Task: estimate the r²SCAN+D4 result for YOBr (space group P4/nmm).
Answer: CBM effective mass 0.70 m_e